DFT results

[r²SCAN+rVV10] a shorted capacitor of polar (Pca21) HfO2 (001) between Mo(110) electrodes, 8 cation planes thick, bcc Mo strained to fit the film, abrupt single-domain model, polarization counted from cubic fluorite, planes counted from the interface that the polarization points away from (remark: not checked against measurements): out-of-plane polar cation-anion offset in cation plane 2 = 0.29 Å, out-of-plane polar cation-anion offset in cation plane 3 = 0.30 Å, out-of-plane polar cation-anion offset in cation plane 4 = 0.30 Å, out-of-plane polar cation-anion offset in cation plane 5 = 0.30 Å, out-of-plane polar cation-anion offset in cation plane 6 = 0.31 Å, out-of-plane polar cation-anion offset in cation plane 7 = 0.31 Å
[rev-vdW-DF2//r²SCAN+rVV10] Cu2O(100) with 5.6 bridging OH per nm² (a model of copper's native oxide), bis(cyclopentadienyl)dimethylhafnium adsorbed, 1.43 nm² cell (remark: not checked against measurements): molecular adsorption energy (negative if bound) = -0.75 eV
[HSE] alpha-Al2O3 [R-3c], Zr on Al's site, charge 0, spin 1/2, about C1 symmetry, nucleus: Al with 6 O at 1.80 to 2.00 Å, 3.25 Å from the atom with the most spin (remark: the isotropic part lacks core polarization): principal ²⁷Al hyperfine value (smallest in size) = 15.1 MHz, principal ²⁷Al hyperfine value (middle in size) = 16.2 MHz, principal ²⁷Al hyperfine value (largest in size) = 18.2 MHz
[PBEsol on r²SCAN+rVV10 geometries] a shorted capacitor of tetragonal (P4mm) BaTiO3 (001) between TiN(001) electrodes, 16 cation planes thick, ending in TiO2 below and BaO above, rock-salt TiN strained to fit the film, abrupt single-domain model (remark: not checked against measurements; the electrode is strained by up to 6.1%; carriers spilled into the film in r2SCAN+rVV10, so barriers and fields reflect a pinned band edge, not the interface; rough, as the potential in the film isn't linear): difference between the polarities in the two interfaces' mean electron barrier (polarized up minus down) = 0.17 eV
[PBEsol + Boltzmann transport with a constant mean free path] CrB-type niobium monoboride, r²SCAN meta-GGA geometry, axes labelled b, a, c from longest to shortest (remark: the same calculation in r2SCAN missed its lab check): apparent carrier density from the size of the mean Hall coefficient at 295 K = 1.11 ×10²² cm⁻³, Hall mobility at 295 K per nm of mean free path = 4.00 cm²/(V s)
[r²SCAN] amorphous InGaZnO4 (cooled at 3 K/ps), Ga atom (bonded to 4 O; 3.83 Å from the defect) at interstitial H (charge -1; as a hydroxyl; nearest metals Ga at 2.4 Å, Zn at 2.6 Å, Ga at 2.6 Å, In at 2.7 Å and In at 2.9 Å) (remark: such values missed their lab check; a learned potential made the glass; metals trap two of the electrons, and in HSE06 such forms are almost never as stable as charge +1; includes a lasting rearrangement of the glass): quadrupole coupling C_Q of ⁷¹Ga = 21.7 MHz, field-gradient asymmetry η = 0.85
[r²SCAN on HSE06 geometries] quartz (silicon dioxide) [P3221], substitutional P on the Si site next to an O vacancy defect (P_Si–v_O), charge 0, spin 1/2, about C1 symmetry, nucleus: O with 2 Si at 1.61 to 1.64 Å, 1.64 Å from the atom with the most spin, the lower in isotropic coupling's size of 2 such: quadrupole coupling eQVzz/h of ¹⁷O = -5.34 MHz, net spin on the atom (in its Voronoi cell) = 0.017 electrons
[ωB97X-D3(BJ)] gaseous GeMe3(OtBu)⁺, doublet, cation of: (tert-butoxy)trimethylgermane: Hirshfeld charge on the Ge atom = 0.52 e, Hirshfeld charge on each methyl ligand = 0.01 e, Hirshfeld charge on the tert-butoxo ligand = 0.44 e, Hirshfeld spin population on the Ge atom = 0.02, Hirshfeld spin population on each methyl ligand = 0.02, Hirshfeld spin population on the tert-butoxo ligand = 0.95
[r²SCAN] H at an interstitial site in amorphous In-Ga-Zn oxide (In:Ga:Zn = 1:1:2 at. ratio), H in a hydroxyl, charge state q = +1, hydroxyl O attached to Ga at 1.85 Å and to In at 2.16 Å, next O 1.81 Å from this H (remark: a learned potential made the glass; this method's wavenumbers just missed their lab check): harmonic O-H stretch wavenumber = 3222 cm-1, O-H bond length = 0.990 Å, Bader charge of H = 0.64 e
[LAK on r²SCAN geometries] amorphous In-Ga oxide (In:Ga = 1:1), In atom (neighbours O at 2.12, 2.14, 2.22, 2.24, 2.31 and 2.44 Å; nearest metal In at 3.10 Å; 4.93 Å from the defect) at an O vacancy (charge +1; the missing O was bonded to 1 In and 2 Ga; nearest metals Ga at 1.7 Å, Ga at 1.7 Å, In at 2.6 Å, In at 3.6 Å and In at 3.9 Å) (remark: a learned potential made the glass; this form is never the stable one in HSE06): net s spin on the atom (in its PAW sphere) = 0.005 electrons, net p spin on the atom (in its PAW sphere) = 0.002 electrons, net d spin on the atom (in its PAW sphere) = 0.001 electrons
[rev-vdW-DF2//r²SCAN+rVV10] HfCp(NMe2)3 adsorbed on β-Si3N4(0001) with 6.0 F and 6.0 NH per nm², 0.67 intact molecules per nm² (remark: not checked against measurements): adsorption energy (negative if bound) = -0.56 eV
[r²SCAN] 4H-silicon carbide [P63mc], substitutional Ti on the Si site next to a C vacancy defect (Ti_Si–v_C), hk pair with h on the C sublattice and k on the Si sublattice, net magnetic moment 0 μB when the charge is +2 and 1 μB when it is +1 (remark: this method missed its lab check): transition level above valence band (+2/+1) = 0.49 eV, transition level below conduction band (+2/+1) = 2.11 eV
[HSE06 on r²SCAN geometries] amorphous In-Ga-Zn oxide (In:Ga:Zn = 4:1:1), O atom (bonded to 3 In and 1 Ga; 2.78 Å from the defect) at an O vacancy (charge 0; the missing O was bonded to 3 In and 1 Ga; nearest metals Ga at 1.5 Å, In at 1.8 Å, In at 2.3 Å, In at 2.8 Å and In at 3.8 Å) (remark: such values missed their lab check; a learned potential made the glass): quadrupole coupling C_Q of ¹⁷O = 3.31 MHz
[r²SCAN] gallium(III) arsenide (GaAs) [F-43m], 1/2[1-10](111) slip, shuffle-set slip, in-plane biaxial strain of +2% (positive = tensile) (remark: not checked against measurements): unstable stacking fault energy (relaxed only along the normal) = 1374 mJ/m², fraction of the slip at the energy's maximum (relaxed only along the normal) = 0.5, greatest restoring stress (relaxed only along the normal) = 11.27 GPa
[rev-vdW-DF2] an adlayer of CH on N-terminated ε-TaN(10-11), 1.12 nm² cell (remark: not checked against measurements): mean formation energy per adsorbate (10.7 per nm², against CH4(g) and H2(g)) = 1.75 eV
[RPBE//rev-vdW-DF2] CH2CHCC(a) → CHCHCC(a) + H(a) on RhAl(110)-Al/Rh: activation barrier from the adsorbed reactant = 0.76 eV
[B2GP-PLYP-D3(BJ)//ωB97X-D3(BJ)] gaseous GaMe2(iBu), name: isobutyldimethylgallium (remark: not checked against measurements): adiabatic ionization energy = 7.99 eV
[PBE0-D3(BJ)//ωB97X-D3(BJ)] the gas-phase dissociative electron attachment e⁻ + AlMe2(OH) → AlMe(OH)⁻ + CH3 (remark: not checked against measurements): thermochemical threshold energy at 0 K = 2.42 eV
[TASK] V_O defect in the interface region of a-Al2O3 on a-InGaZn4O7, 3.7 Å from interface 1 in a-InGaZn4O7, coordinated by 1 In and 3 Zn (remark: one site in one model; not converged with the cell's size; a lower structure may be missing; the same calculation in HSE06 missed its lab check): transition level above valence band of amorphous InGaZn4O7 (+2/0) = 1.07 eV
[ωB97M-V//ωB97X-D3(BJ)] gas-phase dissociative ionization e⁻ + Si(OMe)3(OPh) → Si(OMe)2(OPh) + OCH3⁺ (rearranged) + 2 e⁻ (remark: not checked against measurements): thermochemical threshold energy at 0 K = 12.54 eV
[r²SCAN+rVV10] CH4 on the rutile TiO2 (110) surface, bare, 0.87 intact molecules per nm² (remark: depends on the slab's thickness): adsorption energy (negative if bound) = -0.30 eV
[ωB97M-V/SMD//B3LYP-D4] aqueous Ga-As scission with H3PO4 as the etching species (Ga(OH)2(H2O)-AsH2 cluster for GaAs), 1 further explicit water, etchant at 1 mol/L, a path on which the metal first binds the new group (remark: this method missed its lab check; the metal has fewer neighbors than in many solids, so may react far more easily than its film; the metal may hold too few waters; ωB97M-V's barriers on metals are below measured ones): gas-phase electronic part of the Gibbs energy barrier at 25 °C = 47.6 kJ/mol, continuum solvation part of the Gibbs energy barrier at 25 °C = 40.4 kJ/mol, zero-point part of the Gibbs energy barrier at 25 °C = -19.1 kJ/mol, thermal enthalpy part of the Gibbs energy barrier at 25 °C = 0.7 kJ/mol, entropic (-TΔS) part of the Gibbs energy barrier at 25 °C = -2.3 kJ/mol
[r²SCAN+rVV10//rev-vdW-DF2] CCN adsorbed on the Si-terminated C54 TiSi2(111) surface (remark: the same calculation in rev-vdW-DF2 missed its lab check; the surface itself rearranges): formation energy (against CH4(g), NH3(g) and H2(g)) = 4.00 eV
[r²SCAN ΔSCF] a-In-Zn-O (cation ratio In:Zn = 1:5), In atom (with a share of the trapped electrons; neighbours O at 2.08, 2.13 and 2.18 Å; nearest metal In at 2.98 Å; 1.76 Å from the defect) at an O vacancy (charge 0; the missing O was bonded to 3 In; nearest metals In at 1.8 Å, In at 1.9 Å, In at 2.3 Å, Zn at 3.1 Å and Zn at 3.2 Å) (remark: not checked against measurements; a learned potential made the glass): core-level In 3d binding-energy shift (relative to its element's mean in the defect-free film) = -0.08 eV
[PBE0-D3(BJ)//ωB97X-D3(BJ)] gas-phase ligand exchange between Ir(CH2CHCH2)(CO)3 and AlH3 to form IrH(CO)3 and AlH2(CH2CHCH2) (remark: not checked against measurements): reaction enthalpy at 298 K = -12.6 kJ/mol
[r²SCAN+rVV10] MeOH adsorbed on bare wurtzite ZnO(10-10), 0.75 intact molecules per nm²: adsorption energy (negative if bound) = -1.44 eV
[HSE06 on r²SCAN geometries] amorphous In-Ga-Zn oxide (In:Ga:Zn = 2:2:1), O atom (bonded to 3 In and 1 Ga; 3.07 Å from the defect) at interstitial H (charge -1; as H on metal; nearest metals In at 1.8 Å, Ga at 1.9 Å, Zn at 3.3 Å, In at 3.4 Å and In at 3.4 Å) (remark: such values missed their lab check; a learned potential made the glass; usually not the lowest form at this charge; includes a lasting rearrangement of the glass): quadrupole coupling C_Q of ¹⁷O = -2.51 MHz
[r²SCAN + SOC + Boltzmann transport with a constant mean free path] Y5Si3C [P63/mcm], r2SCAN structure (remark: the same calculation in r2SCAN missed its lab check; so anisotropic that a polycrystal's value can lie far from the mean): ordinary weak-field Hall coefficient at 295 K (negative if electron-like) (field along a) = 10.1 ×10⁻¹⁰ m³/C, ordinary weak-field Hall coefficient at 295 K (negative if electron-like) (field along c) = -31.0 ×10⁻¹⁰ m³/C, ordinary weak-field Hall coefficient at 295 K (negative if electron-like) (averaged over directions) = -3.61 ×10⁻¹⁰ m³/C
[HSE06 on r²SCAN geometries] In-Ga-Zn oxide (amorphous, 1:1:4 metal atomic ratio), O atom (bonded to 3 Zn at 1.87 to 1.94 Å), sample 2, generated by quenching, no defect introduced (remark: such values missed their lab check; a learned potential made the glass): quadrupole coupling C_Q of ¹⁷O = 4.42 MHz
[r²SCAN + SOC] Zr2PdSb3 [P-4m2], r2SCAN-relaxed structure: ballistic conductance per area (across the (001) plane) = 0.150 ×10¹⁵ S/m², ballistic conductance per area (across the (100) plane) = 0.462 ×10¹⁵ S/m², ballistic conductance per area (across the (110) plane) = 0.401 ×10¹⁵ S/m², ballistic conductance per area (across the (101) plane) = 0.427 ×10¹⁵ S/m², ballistic conductance per area (across the (111) plane) = 0.387 ×10¹⁵ S/m²
[LC-ωPBE-D3(BJ)/SMD//B3LYP-D4] acid hydrolysis of the Si–O bond in the SiO2 cluster model Si(OH)3-OSiH3 by aqueous H3O⁺, microsolvated by 2 extra waters, 1 mol/L etchant, associative route (remark: this method missed its lab check; the change with temperature is unreliable; probably too high, as the hydronium must stay beside the bond): log10 of the Eyring rate per bond in s⁻¹ (80 °C, 1 mol/L of etchant) = -0.7, log10 of the Eyring rate per bond in s⁻¹ (160 °C, 1 mol/L of etchant) = 0.2
[B2GP-PLYP-D3(BJ)//ωB97X-D3(BJ)] the gas-phase dissociative ionization e⁻ + Zr(OMe)3 → Zr(OMe)2⁺ + OCH3 + 2 e⁻ (remark: not checked against measurements): thermochemical threshold energy at 0 K = 10.93 eV